Computed values

RPBE ΔSCF on r2SCAN+rVV10 geometries run on bare, unpassivated (001) surface of the C54 polymorph of TiSi₂, surface Ti atom (bonded to 8 Si, and to Br of the adsorbate; 0.1 Å above the adsorbate-free surface's top heavy atom; one of 2 alike) beside reacted Br2 (split into 2 × Br (on Ti)), adsorption density 0.64 nm⁻² (remark: its lab check passed, but had no case like this; the thin slab distorts; the surface is metastable, as it has a lower form; other products may be lower) finished: core-level Ti 2p3/2 binding-energy shift (relative to the substrate's own line) = 0.82 eV
PBEsol ΔSCF on r2SCAN+rVV10 geometries run on (001)-oriented anatase TiO₂ after surface hydroxylation (4.7 × 10¹⁴ terminal OH groups/cm²), surface Ti atom (bonded to 5 O, and to Cl of the adsorbate; 1.6 Å below the adsorbate-free surface's top heavy atom) beside intact adsorbed SiH2Cl2, adsorption density 0.78 nm⁻² (remark: its lab check passed, but had no case like this; the real surface's full reconstruction is left out; partly dissociated, with a bond stretched by over 18%; less sure for a transition metal in a compound) finished: core-level Ti 2p3/2 binding-energy shift (relative to the substrate's own line) = -0.07 eV
r2SCAN ΔSCF on r2SCAN+rVV10 geometries run on bare TiN(100), surface Ti atom (bonded to 5 N, and to F of the adsorbate; 0.1 Å below the adsorbate-free surface's top heavy atom; one of 2 alike) beside intact adsorbed SiF2, coverage 0.86 per nm² (remark: its lab check passed, but had no case like this) finished: core-level Ti 2p3/2 binding-energy shift (relative to the substrate's own line) = 0.15 eV, initial-state part of the Ti 2p3/2 shift (relative to the substrate's own line) = 0.26 eV, final-state (screening) part of the Ti 2p3/2 shift (relative to the substrate's own line) = -0.11 eV
r2SCAN ΔSCF on r2SCAN+rVV10 geometries run on clean W(110) surface, Ti atom (in Br2Ti; bonded to 2 Br, and to 4 W of the surface) of reacted TiBr4 (split into Br2Ti (on W) and 2 × Br (on W)), adsorption density 0.88 nm⁻² (remark: not checked against measurements; other products may be lower; less sure for a transition metal in a compound) finished: core-level Ti 2p3/2 binding-energy shift (relative to Ti bonded to 4 Br in gaseous TiBr4, after adding the adsorbate-free surface's work function) = -5.06 eV, initial-state part of the Ti 2p3/2 shift (relative to Ti bonded to 4 Br in gaseous TiBr4, after adding the adsorbate-free surface's work function) = -1.88 eV, final-state (screening) part of the Ti 2p3/2 shift (relative to Ti bonded to 4 Br in gaseous TiBr4, after adding the adsorbate-free surface's work function) = -3.18 eV